DFT results

Q: What does r²SCAN give for CaTiTa3V2Co2Ru4Sb7 (R3m)?
A: The volume is 19.6 Å³/atom.